| formula | symmetry | case | functional | remark | result |
|---|---|---|---|---|---|
| zinc blende gallium bismuthide | F$\bar{4}$3m | - | PET-OMat-S (machine-learned potential) | - | longitudinal speed of sound in a polycrystal 2.975 km/s; transverse speed of sound in a polycrystal 1.649 km/s; elastic Debye temperature 169.0 K |
| Fe2PtNi5 | P4/mmm | +1% uniaxial strain along [001] | GGA-PBE | - | density of states within about 0.2 eV of the Fermi level 0.741 states/eV per atom; spin polarisation near the Fermi level -59.80 %; largest spin moment on one atom 3.027 μB |
| MgPbO2 | P4/nmm | - | rev-vdW-DF2 | - | mean electron effective mass 0.40 electron masses |
| NaLiIr2O4 | P2/m | - | GGA-PBE | - | density 9.072 g/cm³; mean distance to the nearest neighbour 2.161 Å; lattice constant a 5.184 Å; lattice constant b 3.233 Å; lattice constant c 5.603 Å; β of the conventional cell 111.2 ° |
| rhombohedral TiAlO₃ | R3c | [11̄00] axis strained uniaxially by +1% | GGA-PBEsol | - | volume 9.5 Å³ per atom |
| HfZrS$_2$Se$_2$ | Pm | - | DFT-LDA | - | calculated band gap 0.32 eV |
| ε-zirconium dihydride | - | - | r²SCAN | without LO-TO splitting | highest zone-center phonon frequency 1330 cm⁻¹ |
| CoNiCu$_2$ | Pmmm | - | MACE-MPA-0 (machine-learned potential) | - | volume 11.5 Å³ per atom |
| InGa$_3$As$_2$Sb$_2$ | Cmm2 | - | GGA-PBE | doubtful | shear modulus (Hill average) 27.47 GPa; Young's modulus (Hill average) 69.24 GPa; Poisson's ratio (Hill average) 0.260; Vickers hardness (empirical estimate) 4.149 GPa; longitudinal speed of sound in a polycrystal 4.016 km/s; transverse speed of sound in a polycrystal 2.287 km/s |
| bismuth titanate (Bi$_4$Ti$_3$O$_{12}$) | C2/m | - | GLLB-SC | - | mean electron effective mass 0.83 electron masses |
| HfPN$_3$ | Amm2 | - | vdW-DF-cx | - | volume 14.4 Å³ per atom |
| Sn$_3$SiO$_8$ | Cmmm | - | r²SCAN | doubtful: it includes the strain energy of another functional's geometry | formation energy -2.12 eV per atom |